## monoclinic ZrO2(010) between TiN(001) electrodes, O vacancy (2.0 Å into the monoclinic ZrO2(010) from the electrode's outer plane; nearest its centre are Zr at 1.9 Å, Zr at 2.0 Å and Ti at 2.1 Å) in a stack
PBEsol on r2SCAN geometries results
remark: atoms' shifts narrowly missed their lab check; one small model of the interface; the stack has a lower, rebuilt form; the stack's own moments are left out
initial-state Zr 3d BE with the defect minus that without it, for one atom 3.6 Å from the defect center: -0.08 eV
defect-induced initial-state Ti 2p binding-energy shift averaged over 2 atoms 3.6 Å from the defect center: -0.01 eV